Simulation summary

- vacuum-separated ZrO2 (100) slab containing 6 cation planes and constructed from the non-centrosymmetric orthorhombic structure (space group Pca2_1), polar axis c, bare 1×2 supercell (51 Å²), 2 In_Zr and 1 V_O in the middle layers: LDA on r²SCAN+rVV10 geometries (remark: not checked against measurements; the doped film is only metastable; includes a rearrangement of a face) solution energy per In, taking up bixbyite In2O3 and giving off monoclinic ZrO2 0.782 eV per In, doping-induced change in vacuum-level offset (absolute value) 0.21 eV